With r²SCAN+rVV10, we obtain for the reaction O-SiHCl2* + N2O → O-SiCl2(OH)* + N2 (oxidant's insertion; following O-H* + SiHCl3 → O-SiHCl2* + HCl; the grafted Si is bonded to one O of the surface) on (101)-oriented alpha-cristobalite SiO2 with a silanol number of 4.9 OH/nm2 (all single silanols) (1.63 nm² cell) a final-state Si–O bond length (new bond) of 1.61 Å and a final-state H–O bond length (new bond) of 0.96 Å.
With r²SCAN+rVV10, we obtain for the reaction O-H* + Si3H8 → O-SiH2(SiH3)* + SiH4 (first ligand exchange) on (0001) surface of α-Al2O3, hydroxylated with 15.3 bridging OH per nm² (1.37 nm² cell) a final-state Si–O bond length (new bond) of 1.71 Å.